First-principles data

## Cu3Mg(OH)6Cl2 [P-3m1]
r²SCAN+D4 results
local spin moment on Cu: 0.70 μB

## CuCd(SeO₃)₂ [No. 14]
optB86b-vdW results
local spin moment on Cu: 0.59 μB

## BaEr2CuO5 [Pnma]
r²SCAN+D4 results
remark: 4f moments left out
local spin moment on Cu: 0.63 μB

## CaCuP2O7 [P21/c]
PBE+D3 results
local spin moment on Cu: 0.64 μB